compound  symmetry  functional  spin-phonon frequency shift Δω at Γ [1/cm]  lowest zone-center optical mode frequency found in either magnetic configuration [1/cm]
zinc-blende manganese monotelluride  -  r2SCAN+rVV10  2  191
SrMn2OTe2  Pmmn  r2SCAN+rVV10  28  44